[DFT (PBEsol)] RhCuAl4 (space group #166): elastic constant C33 = 185.7 GPa, elastic constant C44 = 49.20 GPa, Drude plasma energy (mean over directions) = 6.819 eV, Drude plasma energy (in the basal plane) = 7.157 eV, Drude plasma energy (along c) = 6.086 eV, resistivity times mean free path, ρλ (mean over directions) = 9.896 10⁻¹⁶ Ω m²
[DFT (PBEsol)] anti-K2NiF4-type Ca4P2O: shear modulus (Hill average) = 46.68 GPa, Young's modulus (Hill average) = 113.5 GPa, elastic constant C11 = 148.8 GPa, elastic constant C12 = 21.49 GPa, elastic constant C13 = 31.86 GPa
[DFT (PBEsol)] strontium aluminum niobate (space group #87): lowest optical phonon at the zone centre (negative if imaginary) = 17.92 cm⁻¹, mean electronic relative permittivity = 4.640, long-wavelength refractive index (mean over directions) = 2.154, birefringence (extraordinary less ordinary index) = 0.003
[DFT (PBEsol)] indium phosphide, [110]–[001] shear strain: +1.2%: energy relative to the unstrained cell = 0.493 meV/atom, shear stress = 0.518 GPa
[vdW-DF] purple plague (AuAl2) (space group #225): calculated band gap = 0.00 eV [observed: band gap = 0 eV (a metal, no gap)]
[r2SCAN-L] TiVC2 (space group #123): density of states within about 0.4 eV of the Fermi level = 0.435 states/eV per atom, energy of mixing from TiC and VC in the Fm-3m structure = 13.17 meV/atom
[DFT (r2SCAN)] V3PtN (space group Pmmm): lattice constant a = 2.766 Å, lattice constant b = 3.934 Å, lattice constant c = 5.478 Å, density = 10.08 g/cm³, mean distance to the nearest neighbour = 2.111 Å
[DFT (PBEsol)] CaScTeSe (space group R3m): bulk modulus = 61 GPa
[evGW0@r2SCAN] ilmenite-type ZnSiO3 (space group R-3): calculated smallest direct gap = 7.037 eV
[hybrid DFT (HSE06)] LaMgNi2Ga2 (space group #164): lowest optical phonon at the zone centre (negative if imaginary) = 97.99 cm⁻¹
[hybrid DFT (HSE06)] molybdenum dinitride (space group #227) (remark: without LO-TO splitting): top optical phonon = 1221 cm⁻¹
[DFT (PBEsol)] Sc3As2 (space group #166): bulk modulus = 66 GPa
[DFT (r2SCAN)] AgPd2Sn (space group #99): density = 10.47 g/cm³, mean distance to the nearest neighbour = 2.765 Å, lattice constant a = 3.512 Å, lattice constant c = 5.646 Å, mean distance from the Pd site to its 12 nearest neighbours = 2.954 Å
[SCAN] SrLiN (space group #107): volume = 15.9 Å³ per atom
[r2SCAN+SOC] TiCu2Ga (space group P4/mmm): density of states within about 0.2 eV of the Fermi level = 0.932 states/eV per atom, mean Fermi velocity = 3.369 10⁵ m/s, energy relative to the Fm-3m structure = 104.1 meV/atom
[SG4] InGa5ScP7 (space group #160): energy of formation = -0.37 eV per atom